TASK on r²SCAN geometries run on 3C-SiC (F-43m) with Pb on 6.25% of the Si sites (3.0×10²¹ cm⁻³), periodic array of neutral dopants, at the undoped r2SCAN lattice, no spin-orbit coupling (remark: not checked against measurements) finished: mean energy of the Pb s level in the conduction band (above the valence band edge) = 4.77 eV, bottom of the Pb s level in the conduction band (above the valence band edge) = 4.29 eV, top of the Pb s level in the conduction band (above the valence band edge) = 5.18 eV, filling of the Pb s level in the conduction band = 0.0 %, share on Pb of the Pb s level in the conduction band = 34 %